compound & space group & theory & remark & ΔE$_{f}$ [eV atom⁻¹] \\
\hline
B$_{4}$P$_{2}$AsSb & R3m & DFT-PBEsol & - & -0.02 \\
TaV$_{3}$CN$_{3}$ & P4mm & DFT-r2SCAN & - & -0.98 \\
Mn$_{3}$PtN & P$\bar{4}$m2 & DFT-r2SCAN & - & -0.68 \\
LaAgSe$_{2}$ & P2/m & vdW-DF2 & doubtful: it includes the strain energy of another functional's geometry & -1.32 \\
AuCoTe$_{2}$ & P6$_{3}$/mmc & DFT-PBEsol & - & -0.05 \\
Ti$_{4}$Ru$_{3}$Al & Pmmm & optB88-vdW & doubtful: it includes the strain energy of another functional's geometry & -0.65 \\
Ru$_{4}$PtNi & Cmmm & DFT-r2SCAN & - & 0.06 \\
GaAl$_{2}$BSb$_{4}$ & Pm & SevenNet-l3i5 (machine-learned potential) & - & 0.05 \\
CaBO$_{3}$ & P1 & LAK & doubtful: it includes the strain energy of another functional's geometry & -2.65 \\
NaLiO2 & P63/mmc & DFT (LDA) & - & -1.57 \\
GaAl4P5 & I-4m2 & DFT-r2SCAN & - & -0.70 \\
HfZrIn & P4/nmm & DFT-HSE06 & - & -0.16 \\